DFT results

HSE predicts that MnCrAlB2 (space group C2/m) has an isotropic aggregate VS of 5.958 km/s and a Debye temperature from elastic wave velocities of 943.0 K. PET-OMat-S (machine-learned potential) predicts that Cd6Te5Se (space group Cm) has an isotropic aggregate VS of 1.572 km/s and a Debye temperature from elastic wave velocities of 160.2 K.